Relaxed structures from a DFT study of the reaction Cr* + NbCl5(g) → [1 Nb in Cr's place, with 2 Cl adsorbed]* + CrCl3(g) at a top Cr atom (originally bonded to 5 O) on bare Cr2O3(01-12)

They can include metastable forms and reference structures, such as a clean host or a free molecule. Learned potentials proposed many of the starting structures, and made any amorphous part.

A slab (Cl2Cr59NbO90, net moment 3 μB), relaxed in r2SCAN+rVV10 with the first 40 atoms held:
152
Lattice="11.2224 0 0 0.7753 11.764 0 0 0 30" pbc="T T F"
O 6.699 0.381 6.001
O 8.781 2.297 6
O 2.366 2.734 6.001
O 4.447 4.649 6.001
O 9.254 5.087 6.001
O 11.336 7.002 6
O 4.92 7.439 6.001
O 7.002 9.354 6
O 11.809 9.793 6
O 2.668 11.708 6
Cr 8.528 0.431 6.454
Cr 0.94 1.505 6.454
Cr 4.194 2.784 6.455
Cr 7.828 3.858 6.454
Cr 11.083 5.137 6.454
Cr 3.494 6.21 6.454
Cr 6.749 7.489 6.454
Cr 10.383 8.564 6.454
Cr 2.415 9.842 6.454
Cr 6.048 10.916 6.454
O 10.481 0.625 7.013
O 4.371 0.895 7.015
O 6.147 2.977 7.014
O 11.26 3.249 7.014
O 1.813 5.33 7.013
O 6.926 5.601 7.015
O 8.702 7.683 7.013
O 2.592 7.954 7.014
O 4.368 10.035 7.013
O 9.481 10.307 7.014
Cr 6.224 1.165 7.738
Cr 9.699 2.325 7.737
Cr 1.89 3.519 7.738
Cr 5.364 4.678 7.737
Cr 8.779 5.871 7.738
Cr 1.031 7.031 7.737
Cr 4.445 8.223 7.737
Cr 7.92 9.383 7.737
Cr 11.334 10.577 7.737
Cr 3.585 11.736 7.737
O 8.145 1.103 8.205
O 1.712 1.55 8.206
O 3.81 3.456 8.206
O 8.601 3.903 8.206
O 10.701 5.809 8.209
O 4.264 6.255 8.208
O 6.366 8.16 8.207
O 11.154 8.608 8.207
O 2.031 10.514 8.205
O 6.821 10.96 8.205
O 5.558 1.511 9.569
O 10.353 1.957 9.568
O 1.227 3.87 9.574
O 6.02 4.308 9.57
O 8.115 6.219 9.574
O 1.68 6.671 9.583
O 3.781 8.571 9.573
O 8.574 9.016 9.574
O 10.674 10.922 9.575
O 4.238 11.367 9.57
Cr 8.825 0.722 10.002
Cr 1.026 1.912 10.001
Cr 4.488 3.077 10.001
Cr 7.918 4.262 10.002
Cr 11.378 5.439 10.005
Cr 3.577 6.619 10.005
Cr 7.043 7.786 10.004
Cr 10.475 8.973 10.005
Cr 2.707 10.137 10.003
Cr 6.135 11.322 10.001
O 1.128 0.086 10.692
O 2.902 2.166 10.69
O 8.015 2.436 10.69
O 9.792 4.522 10.691
O 3.682 4.79 10.692
O 5.457 6.872 10.692
O 10.569 7.146 10.702
O 1.123 9.224 10.699
O 6.236 9.496 10.692
O 8.011 11.575 10.688
Cr 2.999 0.336 11.38
Cr 6.428 1.52 11.377
Cr 9.89 2.69 11.377
Cr 2.097 3.873 11.378
Cr 5.558 5.042 11.373
Cr 8.983 6.231 11.377
Cr 1.213 7.411 11.411
Cr 4.647 8.586 11.379
Cr 8.109 9.751 11.382
Cr 11.551 10.935 11.4
O 4.895 0.29 11.804
O 9.69 0.738 11.801
O 0.566 2.648 11.805
O 5.358 3.09 11.804
O 7.456 4.995 11.808
O 1.026 5.445 11.822
O 3.12 7.351 11.817
O 7.913 7.797 11.812
O 10.01 9.704 11.818
O 3.568 10.146 11.804
O 2.314 0.694 13.177
O 7.095 1.143 13.169
O 9.215 3.055 13.173
O 2.774 3.503 13.175
O 4.884 5.405 13.173
O 9.67 5.855 13.177
O 0.57 7.756 13.234
O 5.321 8.214 13.181
O 7.429 10.111 13.183
O 0.969 10.579 13.203
Cr 9.019 1.075 13.636
Cr 1.215 2.277 13.638
Cr 4.692 3.427 13.638
Cr 8.112 4.611 13.634
Cr 11.589 5.8 13.615
Cr 3.798 6.969 13.635
Cr 7.252 8.156 13.646
Cr 10.68 9.355 13.614
Cr 2.87 10.51 13.641
Cr 6.316 11.684 13.644
O 10.869 1.37 14.336
O 4.755 1.62 14.359
O 6.547 3.705 14.353
O 0.441 3.99 14.369
O 2.212 6.068 14.395
O 7.336 6.332 14.358
O 9.114 8.413 14.372
O 2.945 8.643 14.398
O 4.752 10.752 14.364
O 9.87 11.024 14.358
Cr 3.082 0.73 14.942
Cr 6.709 1.82 14.923
Cr 9.98 3.078 14.943
Cr 2.395 4.146 14.939
Cr 5.653 5.435 14.93
Cr 9.229 6.512 14.915
Cr 4.955 8.882 14.944
Cr 8.206 10.175 14.943
Cr 11.77 11.351 15.114
O 8.525 1.885 15.339
O 2.132 2.3 15.371
O 4.227 4.212 15.375
O 9.016 4.661 15.376
O 11.107 6.584 15.414
O 4.711 7.004 15.361
Nb 1.382 7.789 15.366
O 6.772 8.926 15.381
O 11.616 9.328 15.419
O 2.436 11.269 15.356
O 7.231 11.719 15.372
Cl 10.464 0.164 17.208
Cl 2.238 7.575 17.485

A slab (Cl2Cr59NbO90, net moment 3 μB), relaxed in r2SCAN+rVV10 with the first 40 atoms held:
152
Lattice="11.2224 0 0 0.7753 11.764 0 0 0 30" pbc="T T F"
O 6.699 0.381 6.001
O 8.781 2.297 6
O 2.366 2.734 6.001
O 4.447 4.649 6.001
O 9.254 5.087 6.001
O 11.336 7.002 6
O 4.92 7.439 6.001
O 7.002 9.354 6
O 11.809 9.793 6
O 2.668 11.708 6
Cr 8.528 0.431 6.454
Cr 0.94 1.505 6.454
Cr 4.194 2.784 6.455
Cr 7.828 3.858 6.454
Cr 11.083 5.137 6.454
Cr 3.494 6.21 6.454
Cr 6.749 7.489 6.454
Cr 10.383 8.564 6.454
Cr 2.415 9.842 6.454
Cr 6.048 10.916 6.454
O 10.481 0.625 7.013
O 4.371 0.895 7.015
O 6.147 2.977 7.014
O 11.26 3.249 7.014
O 1.813 5.33 7.013
O 6.926 5.601 7.015
O 8.702 7.683 7.013
O 2.592 7.954 7.014
O 4.368 10.035 7.013
O 9.481 10.307 7.014
Cr 6.224 1.165 7.738
Cr 9.699 2.325 7.737
Cr 1.89 3.519 7.738
Cr 5.364 4.678 7.737
Cr 8.779 5.871 7.738
Cr 1.031 7.031 7.737
Cr 4.445 8.223 7.737
Cr 7.92 9.383 7.737
Cr 11.334 10.577 7.737
Cr 3.585 11.736 7.737
O 8.144 1.103 8.205
O 1.713 1.549 8.206
O 3.81 3.458 8.206
O 8.601 3.902 8.204
O 10.701 5.809 8.205
O 4.261 6.257 8.215
O 6.365 8.159 8.208
O 11.156 8.609 8.204
O 2.033 10.511 8.207
O 6.821 10.959 8.205
O 5.557 1.514 9.568
O 10.355 1.956 9.566
O 1.227 3.866 9.572
O 6.012 4.321 9.58
O 8.116 6.223 9.57
O 1.692 6.664 9.573
O 3.79 8.566 9.595
O 8.571 9.012 9.57
O 10.669 10.924 9.571
O 4.238 11.365 9.573
Cr 8.824 0.729 9.999
Cr 1.028 1.912 10
Cr 4.486 3.082 9.999
Cr 7.918 4.275 10
Cr 11.381 5.438 10.003
Cr 3.579 6.615 10.015
Cr 7.044 7.781 10.007
Cr 10.47 8.968 9.998
Cr 2.708 10.133 10.004
Cr 6.136 11.321 10
O 1.126 0.083 10.688
O 2.901 2.167 10.691
O 8.016 2.441 10.684
O 9.792 4.521 10.685
O 3.681 4.793 10.704
O 5.455 6.874 10.714
O 10.569 7.142 10.681
O 1.121 9.227 10.694
O 6.23 9.494 10.702
O 8.011 11.578 10.685
Cr 2.998 0.339 11.375
Cr 6.433 1.526 11.367
Cr 9.892 2.696 11.371
Cr 2.087 3.883 11.378
Cr 5.555 5.047 11.394
Cr 8.996 6.229 11.399
Cr 1.192 7.403 11.407
Cr 4.656 8.579 11.406
Cr 8.112 9.749 11.377
Cr 11.536 10.934 11.375
O 4.898 0.297 11.798
O 9.694 0.739 11.799
O 0.564 2.651 11.803
O 5.353 3.088 11.795
O 7.452 5.004 11.798
O 1.017 5.446 11.816
O 7.907 7.798 11.811
O 10.008 9.7 11.801
O 3.572 10.144 11.814
O 3.125 7.35 11.86
O 2.301 0.699 13.169
O 7.112 1.151 13.164
O 9.229 3.057 13.167
O 2.769 3.51 13.176
O 4.873 5.417 13.226
O 9.652 5.875 13.191
O 0.514 7.756 13.159
O 7.442 10.114 13.169
O 0.981 10.563 13.183
O 5.291 8.195 13.257
Cr 9.029 1.091 13.631
Cr 1.209 2.296 13.636
Cr 4.681 3.41 13.617
Cr 8.157 4.654 13.617
Cr 11.551 5.846 13.639
Cr 3.736 6.981 13.645
Cr 10.665 9.299 13.613
Cr 2.881 10.498 13.635
Cr 6.352 11.696 13.619
Cr 7.256 8.14 13.651
O 10.885 1.361 14.346
O 4.769 1.611 14.344
O 6.568 3.667 14.279
O 4.756 10.798 14.306
O 9.885 11.042 14.346
O 0.448 3.996 14.372
O 2.217 6.077 14.425
O 7.303 6.316 14.352
O 9.091 8.416 14.353
O 2.98 8.662 14.427
Cr 3.075 0.763 14.921
Cr 6.733 1.798 14.931
Cr 9.98 3.111 14.934
Cr 2.394 4.164 14.938
Cr 5.756 5.276 14.936
Cr 4.941 9.039 14.942
Cr 8.225 10.148 14.934
Cr 11.801 11.279 14.917
Cr 9.181 6.546 15.128
O 6.739 9.004 15.344
O 8.559 1.857 15.366
O 2.124 2.308 15.375
O 4.257 4.134 15.375
O 8.975 4.616 15.369
O 11.101 6.527 15.418
O 11.558 9.402 15.401
O 2.424 11.29 15.362
O 7.248 11.716 15.363
Nb 1.359 7.788 15.537
Cl 4.699 6.971 16.084
O 1.963 7.719 17.134
Cl 8.613 7.166 17.203

A slab (Cl2Cr59NbO90, net moment 3 μB), relaxed in r2SCAN+rVV10 with the first 40 atoms held:
152
Lattice="11.2224 0 0 0.7753 11.764 0 0 0 30" pbc="T T F"
O 6.699 0.381 6.001
O 8.781 2.297 6
O 2.366 2.734 6.001
O 4.447 4.649 6.001
O 9.254 5.087 6.001
O 11.336 7.002 6
O 4.92 7.439 6.001
O 7.002 9.354 6
O 11.809 9.793 6
O 2.668 11.708 6
Cr 8.528 0.431 6.454
Cr 0.94 1.505 6.454
Cr 4.194 2.784 6.455
Cr 7.828 3.858 6.454
Cr 11.083 5.137 6.454
Cr 3.494 6.21 6.454
Cr 6.749 7.489 6.454
Cr 10.383 8.564 6.454
Cr 2.415 9.842 6.454
Cr 6.048 10.916 6.454
O 10.481 0.625 7.013
O 4.371 0.895 7.015
O 6.147 2.977 7.014
O 11.26 3.249 7.014
O 1.813 5.33 7.013
O 6.926 5.601 7.015
O 8.702 7.683 7.013
O 2.592 7.954 7.014
O 4.368 10.035 7.013
O 9.481 10.307 7.014
Cr 6.224 1.165 7.738
Cr 9.699 2.325 7.737
Cr 1.89 3.519 7.738
Cr 5.364 4.678 7.737
Cr 8.779 5.871 7.738
Cr 1.031 7.031 7.737
Cr 4.445 8.223 7.737
Cr 7.92 9.383 7.737
Cr 11.334 10.577 7.737
Cr 3.585 11.736 7.737
O 8.145 1.103 8.206
O 1.711 1.55 8.206
O 3.811 3.455 8.207
O 8.601 3.902 8.205
O 10.7 5.809 8.207
O 4.264 6.255 8.206
O 6.366 8.16 8.205
O 11.155 8.608 8.206
O 2.032 10.513 8.207
O 6.82 10.961 8.206
O 5.56 1.513 9.573
O 10.353 1.956 9.57
O 1.227 3.868 9.574
O 6.019 4.311 9.572
O 8.118 6.217 9.573
O 1.68 6.669 9.58
O 3.778 8.572 9.571
O 8.575 9.014 9.57
O 10.67 10.922 9.575
O 4.238 11.368 9.573
Cr 8.821 0.727 10.001
Cr 1.027 1.914 10.002
Cr 4.49 3.081 10.005
Cr 7.918 4.268 10.005
Cr 11.376 5.437 10.004
Cr 3.577 6.618 10.004
Cr 7.046 7.779 10.001
Cr 10.471 8.965 10.001
Cr 2.707 10.137 10.004
Cr 6.137 11.323 10.004
O 1.126 0.086 10.692
O 2.902 2.168 10.692
O 8.016 2.436 10.69
O 9.794 4.516 10.691
O 3.681 4.792 10.695
O 5.455 6.873 10.69
O 10.57 7.145 10.7
O 1.121 9.227 10.697
O 6.235 9.495 10.689
O 8.011 11.577 10.69
Cr 3.004 0.34 11.378
Cr 6.429 1.524 11.381
Cr 9.889 2.691 11.379
Cr 2.097 3.878 11.38
Cr 5.561 5.045 11.381
Cr 8.992 6.222 11.401
Cr 1.21 7.406 11.406
Cr 4.649 8.582 11.376
Cr 8.104 9.748 11.379
Cr 11.539 10.937 11.376
O 4.897 0.292 11.811
O 9.69 0.734 11.805
O 0.566 2.648 11.809
O 5.359 3.091 11.81
O 7.455 4.998 11.807
O 1.019 5.445 11.816
O 3.118 7.35 11.812
O 7.911 7.796 11.802
O 10.008 9.703 11.81
O 3.574 10.149 11.813
O 2.319 0.696 13.179
O 7.102 1.148 13.179
O 9.212 3.046 13.174
O 2.776 3.51 13.179
O 4.892 5.406 13.185
O 9.654 5.867 13.195
O 0.555 7.758 13.221
O 5.316 8.213 13.172
O 7.434 10.118 13.175
O 0.984 10.561 13.185
Cr 9.017 1.082 13.638
Cr 1.224 2.291 13.639
Cr 8.129 4.643 13.645
Cr 11.55 5.804 13.609
Cr 3.797 6.969 13.632
Cr 7.253 8.141 13.635
Cr 10.649 9.312 13.601
Cr 2.906 10.505 13.641
Cr 4.705 3.438 13.652
Cr 6.329 11.684 13.651
O 10.887 1.351 14.343
O 9.102 8.417 14.343
O 4.768 1.623 14.374
O 6.553 3.7 14.367
O 0.439 3.991 14.365
O 2.21 6.081 14.393
O 7.322 6.33 14.358
O 2.941 8.65 14.386
O 4.751 10.764 14.37
O 9.887 11.023 14.364
Cr 3.094 0.749 14.933
Cr 6.728 1.817 14.938
Cr 9.975 3.105 14.933
Cr 2.397 4.166 14.94
Cr 5.671 5.447 14.95
Cr 4.946 8.879 14.936
Cr 8.198 10.136 14.944
Cr 11.813 11.291 14.907
Cr 9.178 6.552 15.11
O 6.747 8.941 15.346
O 8.562 1.854 15.372
O 2.135 2.309 15.377
O 4.223 4.218 15.382
O 9.005 4.626 15.379
O 11.135 6.578 15.41
O 4.704 7.01 15.354
Nb 1.37 7.771 15.369
O 11.621 9.354 15.407
O 2.415 11.293 15.369
O 7.243 11.712 15.378
Cl 8.689 7.2 17.201
Cl 2.252 7.614 17.48

A slab (Cl2Cr59NbO90, net moment 3 μB), relaxed in r2SCAN+rVV10 with the first 40 atoms held:
152
Lattice="11.2224 0 0 0.7753 11.764 0 0 0 30" pbc="T T F"
O 6.699 0.381 6.001
O 8.781 2.297 6
O 2.366 2.734 6.001
O 4.447 4.649 6.001
O 9.254 5.087 6.001
O 11.336 7.002 6
O 4.92 7.439 6.001
O 7.002 9.354 6
O 11.809 9.793 6
O 2.668 11.708 6
Cr 8.528 0.431 6.454
Cr 0.94 1.505 6.454
Cr 4.194 2.784 6.455
Cr 7.828 3.858 6.454
Cr 11.083 5.137 6.454
Cr 3.494 6.21 6.454
Cr 6.749 7.489 6.454
Cr 10.383 8.564 6.454
Cr 2.415 9.842 6.454
Cr 6.048 10.916 6.454
O 10.481 0.625 7.013
O 4.371 0.895 7.015
O 6.147 2.977 7.014
O 11.26 3.249 7.014
O 1.813 5.33 7.013
O 6.926 5.601 7.015
O 8.702 7.683 7.013
O 2.592 7.954 7.014
O 4.368 10.035 7.013
O 9.481 10.307 7.014
Cr 6.224 1.165 7.738
Cr 9.699 2.325 7.737
Cr 1.89 3.519 7.738
Cr 5.364 4.678 7.737
Cr 8.779 5.871 7.738
Cr 1.031 7.031 7.737
Cr 4.445 8.223 7.737
Cr 7.92 9.383 7.737
Cr 11.334 10.577 7.737
Cr 3.585 11.736 7.737
O 8.145 1.102 8.208
O 1.71 1.549 8.208
O 3.81 3.456 8.206
O 8.6 3.902 8.206
O 10.7 5.808 8.206
O 4.266 6.255 8.206
O 6.366 8.161 8.206
O 11.154 8.61 8.207
O 2.032 10.514 8.208
O 6.82 10.961 8.207
O 5.559 1.509 9.574
O 10.351 1.957 9.575
O 1.229 3.865 9.576
O 6.018 4.306 9.568
O 8.109 6.215 9.572
O 1.682 6.663 9.57
O 3.779 8.574 9.571
O 8.572 9.014 9.573
O 10.669 10.923 9.577
O 4.236 11.37 9.576
Cr 8.821 0.726 10.005
Cr 1.027 1.916 10.008
Cr 4.486 3.077 10.002
Cr 7.915 4.259 10.001
Cr 11.379 5.432 10.001
Cr 3.576 6.616 10
Cr 7.04 7.784 10.002
Cr 10.47 8.968 10.003
Cr 2.706 10.14 10.005
Cr 6.134 11.323 10.005
O 1.123 0.085 10.697
O 2.901 2.165 10.697
O 8.014 2.435 10.695
O 9.79 4.518 10.692
O 3.68 4.79 10.694
O 5.454 6.874 10.691
O 10.562 7.14 10.685
O 1.119 9.23 10.694
O 6.236 9.495 10.691
O 8.011 11.575 10.693
Cr 2.999 0.341 11.387
Cr 6.426 1.522 11.383
Cr 9.891 2.69 11.384
Cr 2.101 3.871 11.4
Cr 5.554 5.04 11.373
Cr 8.978 6.228 11.372
Cr 1.206 7.407 11.394
Cr 4.646 8.587 11.375
Cr 8.109 9.749 11.38
Cr 11.536 10.936 11.383
O 4.896 0.291 11.814
O 9.688 0.734 11.814
O 0.564 2.648 11.814
O 5.352 3.087 11.8
O 7.451 4.993 11.807
O 1.019 5.446 11.813
O 3.117 7.358 11.797
O 7.908 7.796 11.809
O 10.009 9.697 11.817
O 3.573 10.149 11.818
O 2.319 0.699 13.189
O 7.101 1.144 13.183
O 9.207 3.045 13.184
O 2.758 3.521 13.201
O 4.882 5.411 13.167
O 9.657 5.857 13.171
O 0.551 7.751 13.179
O 5.318 8.227 13.183
O 7.423 10.115 13.177
O 0.988 10.558 13.188
Cr 4.667 3.434 13.64
Cr 8.102 4.615 13.635
Cr 11.58 5.832 13.601
Cr 3.794 6.981 13.604
Cr 7.239 8.152 13.639
Cr 10.687 9.291 13.621
Cr 9.023 1.077 13.657
Cr 1.236 2.316 13.663
Cr 2.907 10.504 13.652
Cr 6.315 11.689 13.655
O 2.199 6.112 14.32
O 10.884 1.345 14.368
O 4.766 1.624 14.376
O 6.547 3.703 14.358
O 0.422 4.012 14.361
O 7.329 6.333 14.358
O 9.101 8.412 14.366
O 2.941 8.637 14.381
O 4.751 10.759 14.386
O 9.893 11.012 14.387
Cr 3.082 0.766 14.949
Cr 6.72 1.824 14.935
Cr 9.991 3.11 14.937
Cr 5.636 5.433 14.934
Cr 9.227 6.524 14.905
Cr 8.192 10.16 14.931
Cr 11.829 11.264 14.924
Cr 4.927 8.873 14.959
Cr 2.359 4.236 15.07
O 8.554 1.872 15.381
O 2.119 2.315 15.397
O 4.239 4.208 15.358
O 9.021 4.669 15.373
O 11.088 6.665 15.392
O 4.671 6.998 15.355
O 6.759 8.925 15.376
O 11.655 9.279 15.365
O 2.42 11.293 15.376
O 7.242 11.717 15.384
Nb 1.478 7.698 15.493
Cl 1.898 5.34 17.067
Cl 2.415 8.524 17.462
